First-principles data

At the ωB97X-D3(BJ) level, the transition state for the gas-phase ligand-exchange reaction SiHCl2CH2CH3 + Zn(C2H5)2 → SiCl2(CH2CH3)2 + ZnH(C2H5) (on the singlet surface) shows a Zn-H distance (forming bond) of 1.70 Å and a Zn-H Mayer bond order (forming bond) of 0.43.